Computed values

Formula; Symmetry; Theory; Remark; Highest optical phonon frequency at Γ [cm-1]
ZrCu2Sn2; I4/mmm; DFT-LDA; without LO-TO splitting; 228
cubic Au1 In1 Sc1; F-43m, #216; r2SCAN meta-GGA; without LO-TO splitting; 195